OOH adsorbed on the (111) face of iridium after preadsorption of 1.9 C5H4CH3 groups per nm² (cell cross-section 1.61 nm^2) was studied in optB88-vdW//rev-vdW-DF2 (remark: the same calculation in rev-vdW-DF2 missed its lab check on clean surfaces; an adsorbed state may be short-lived), where its formation energy ΔEf with respect to gaseous H2O and H2 equals 2.80 eV.
Within PBE0-D3(BJ)/SMD//B3LYP-D4 with no outer waters, the aqueous conversion of [Sn(HPO4)(OH)(H2O)]⁻ (distorted trigonal pyramidal, singlet, ligand bound by 1 phosphoryl O, protonated at phosphoryl O) to [Sn(HPO4)(OH)]⁻ (trigonal pyramidal, singlet, ligand bound by 2 phosphoryl O, protonated at phosphoryl O) (balanced by liquid water; ligand, in any protonation state: phosphate) (remark: not checked against measurements) is found to have a ΔG°(25 °C) of 9.1 kJ mol⁻¹.
An In atom (bonded to 6 O; 2.61 Å from the defect) at interstitial H (charge +1; as a hydroxyl; nearest metals In at 2.6 Å, In at 2.6 Å, In at 2.6 Å, In at 2.7 Å and In at 2.8 Å) in amorphous-phase In2O3 was studied in DFT-r2SCAN (remark: not checked against measurements; a learned potential made the glass; without the cell's charged background, about 0.2 eV higher per unit of positive charge; with the core hole its sign may differ), where its In 1s binding energy shift in the initial-state approximation, relative to the In mean in the pristine film equals -0.13 eV and its initial-state chemical shift of the In 1s XPS binding energy from the same atom's defect-free value equals 0.26 eV.
An In atom (neighbours O at 2.08, 2.13, 2.18, 2.19, 2.25 and 2.31 Å; nearest metal Zn at 3.04 Å) in amorphous In-Zn oxide (In:Zn = 1:2) (defect-free, quenched sample 6) was studied in DFT-r2SCAN (remark: not checked against measurements; a learned potential made the glass), where its In 1s binding energy shift in the initial-state approximation, relative to the In mean in the pristine film equals -0.32 eV.